DFT results

A Zr atom (bonded to 6 O at 2.07 to 2.61 Å; 2.2 Å from the defect's centre; 1.6 Å into the amorphous ZrO2 from the interface) at an O vacancy (charge +1; spin moment 1 μB; 1.8 Å into the amorphous ZrO2 from the interface) in a stack of amorphous ZrO2 film on amorphous Al2O3 was studied in PBEsol ΔSCF on HSE06 geometries (remark: atoms' shifts narrowly missed their lab check; one small model of the interface), where its initial-state part of ΔE_B(Zr 3d) w.r.t. the mean E_B of interior sites in amorphous ZrO2 with the defect absent equals -0.02 eV and its Zr 3d final-state shift, referenced to the mean peak position in the interior of the pristine amorphous ZrO2 equals -0.57 eV.